BO9WY3 in P63, #173 (at 600 K) was studied in r2SCAN, where its lattice thermal conductivity (a) equals 1.5 W/(m K), its lattice thermal conductivity (b) equals 1.5 W/(m K) and its lattice thermal conductivity (c) equals 2.0 W/(m K).
Within r²SCAN+SOC, p-type carriers in Bi2BrO4Pr in P4/mmm, #123 is found to have a Seebeck coefficient at 900 K (doping 1e+18 per cm³) of 750 μV/K, a Seebeck coefficient at 900 K (doping 1e+19 per cm³) of 552 μV/K, a Seebeck coefficient at 900 K (doping 1e+20 per cm³) of 356 μV/K and a Seebeck coefficient at 900 K (doping 1e+21 per cm³) of 171 μV/K.
Within r2SCAN, Ge3In2O12Sr3 garnet is found to have a vibrational free energy (50 K) of 65 meV/atom, a vibrational free energy (100 K) of 64 meV/atom, a vibrational free energy (200 K) of 54 meV/atom, a vibrational free energy (298 K) of 38 meV/atom, a vibrational free energy (600 K) of -51 meV/atom and a vibrational free energy (1000 K) of -223 meV/atom.
La3(TeO6)(BO3) in P63 was studied in HSE06, where its electronic permittivity equals 3.60, its refractive index equals 1.90, its birefringence equals 0.011, its reflectance below the gap equals 0.096 and its electronic polarisability equals 21.8 Å³ per formula unit.
Within r²SCAN and r²SCAN+rVV10, barium zirconium selenide (Ba2ZrSe4) in I4/mmm, #139 is found to have an electronic permittivity of 7.63, an ionic permittivity of 41.5, a refractive index of 2.76, a birefringence of 0.218, a reflectance below the gap of 0.219 and an electronic polarisability of 35.9 Å³ per formula unit.
O3SiV in C2/c, #15 was studied in r²SCAN+U and HSE06, where its highest polar longitudinal frequency equals 1130 cm-1.
Within r²SCAN+rVV10, magnesium selenide (MgSe) in R3m, #160 (at 300 K) is found to have a frequency below which heat is carried in 100 nm grains (50%) of 74 cm-1 and a frequency below which heat is carried in 100 nm grains (90%) of 125 cm-1.
N-type carriers in Ag2HgO4Si in Fmm2, #42 was studied in r²SCAN+SOC (remark: The undoped crystal's own electrons and holes change the coefficient by 10 μV/K or more up to 10¹⁹ per cm³ at 300 K, up to 10¹⁹ at 600 K and up to 10²⁰ at 900 K, and the second set's often at heavier doping and lower temperature too. Those values hang on the gap, and on giving electrons and holes the same relaxation time. r2SCAN usually makes a gap too narrow. HSE06 gives these bands a gap of 1.09 eV), where its highest power factor over relaxation time (300 K) equals 2.1 ×10¹⁰ W/(m K² s), its highest power factor over relaxation time (600 K) equals 5.8 ×10¹⁰ W/(m K² s) and its highest power factor over relaxation time (900 K) equals 11 ×10¹⁰ W/(m K² s).
Within r2SCAN, lithium oxide (Li2O) in Fm-3m, #225 is found to have a Frohlich binding (hole) of 385 meV and a Frohlich binding (electron) of 176 meV.
yttrium oxyfluoride (YOF) in Pnma, #62 (at 300 K) was studied in r2SCAN, where its frequency below which heat is carried in 100 nm grains (50%) equals 120 cm-1 and its frequency below which heat is carried in 100 nm grains (90%) equals 274 cm-1.
Within r²SCAN+SOC, n-type carriers in RuB2-type osmium diboride (remark: The undoped crystal's own electrons and holes change the coefficient by 10 μV/K or more up to 10²¹ per cm³ at 300 K, up to 10²¹ at 600 K and up to 10²¹ at 900 K, and the second set's often at heavier doping and lower temperature too. Those values hang on the overlap, and on giving electrons and holes the same relaxation time. r2SCAN can close a real gap. HSE06 gives these bands no gap) is found to have a Seebeck coefficient at 600 K (doping 1e+18 per cm³) of -4 μV/K, a Seebeck coefficient at 600 K (doping 1e+19 per cm³) of -4 μV/K, a Seebeck coefficient at 600 K (doping 1e+20 per cm³) of -4 μV/K and a Seebeck coefficient at 600 K (doping 1e+21 per cm³) of -5 μV/K.
Within r²SCAN+rVV10, Ba3MgUS6 in R-3c (at 300 K) is found to have a frequency below which heat is carried (50%) of 35 cm-1 and a frequency below which heat is carried (90%) of 93 cm-1.
β-HfNBr in R-3m (at 600 K) was studied in r²SCAN+rVV10, where its median free path (heat carriers) equals 18 nm, its median speed (heat carriers) equals 2.4 km/s and its median lifetime (heat carriers) equals 6.8 ps.
Within r2SCAN, the V-Ni-Zn compound VNi2Zn in P4/mmm, #123 is found to have a plasma energy of 5.1 eV, a root mean square Fermi speed of 0.45 ×10⁶ m/s, a states of both spins at Fermi level of 0.57 per eV per atom, an electron phonon coupling lambda of 0.29, a transport electron phonon coupling of 0.36 and a phonon energy below which half of the transport coupling lies of 23 meV.
Within HSE06+SOC, n-type carriers in ordered Sn0.25Ge0.25Si0.5 in I-42d, #122 is found to have a Seebeck coefficient at 900 K (doping 1e+18 per cm³) of -632 μV/K, a Seebeck coefficient at 900 K (doping 1e+19 per cm³) of -466 μV/K, a Seebeck coefficient at 900 K (doping 1e+20 per cm³) of -279 μV/K and a Seebeck coefficient at 900 K (doping 1e+21 per cm³) of -132 μV/K.
Within r²SCAN+rVV10, manganese gallium selenide (Mn2Ga2Se5) in P-3m1, #164 (at 600 K) is found to have a frequency below which heat is carried (50%) of 44 cm-1 and a frequency below which heat is carried (90%) of 97 cm-1.
Within HSE06+SOC, electrons in C12H8FeN10 in C2/m (remark: The electrons are so heavy that they may hop rather than move in bands, which the calculation assumes) is found to have a Seebeck coefficient at 300 K (doping 1e+18 per cm³) of -702 μV/K, a Seebeck coefficient at 300 K (doping 1e+19 per cm³) of -504 μV/K, a Seebeck coefficient at 300 K (doping 1e+20 per cm³) of -306 μV/K and a Seebeck coefficient at 300 K (doping 1e+21 per cm³) of -114 μV/K.
C5H9ErN2O8 in C2221 was studied in HSE06, where its electronic permittivity equals 2.43, its refractive index equals 1.56, its birefringence equals 0.067, its reflectance below the gap equals 0.048 and its electronic polarisability equals 19.2 Å³ per formula unit.
Within r²SCAN+rVV10 and r²SCAN, GeKS4Y in P21, #4 is found to have an electron Frohlich coupling of 3.17, an electron polaron binding of 100 meV, a hole Frohlich coupling of 2.71, a hole polaron binding of 86 meV and a mean longitudinal polar phonon of 30 meV.
BaGeMg3N4 in Cm, #8 was studied in r2SCAN (remark: without LO-TO splitting), where its highest zone-center phonon equals 739 cm-1.
Cd3O2S in Cc, #9 was studied in r²SCAN+SOC (remark: The undoped crystal's own electrons and holes change the coefficient by 10 μV/K or more up to 10¹⁹ per cm³ at 600 K and up to 10²⁰ at 900 K, and the second set's often at heavier doping and lower temperature too. Those values, of which some even have their sign reversed, hang on the gap, and on giving electrons and holes the same relaxation time. r2SCAN usually makes a gap too narrow. HSE06 gives these bands a gap of 1.14 eV), where its undoped Seebeck coefficient with scattering by density of states (300 K) equals -663 μV/K, its undoped Seebeck coefficient with scattering by density of states (600 K) equals -301 μV/K and its undoped Seebeck coefficient with scattering by density of states (900 K) equals -186 μV/K.
As2STe2 in R-3m, #166 was studied in r²SCAN+rVV10, where its energy above hull equals 31 meV/atom, its cohesive energy equals 2.88 eV/atom, its density equals 5.66 g/cm³ and its formation energy with spin-orbit coupling equals -0.034 eV/atom.
Within r²SCAN and r²SCAN+rVV10, Sr2ZnP2 in Cmc21 is found to have an electronic permittivity of 8.26, an ionic permittivity of 8.39, a refractive index of 2.87, a birefringence of 0.077, a reflectance below the gap of 0.234 and an electronic polarisability of 21.1 Å³ per formula unit.
Within r2SCAN, sodium osmium hydride (Na3OsH7) in P42/mnm, #136 is found to have a cohesive energy with spin-orbit coupling of 2.84 eV/atom.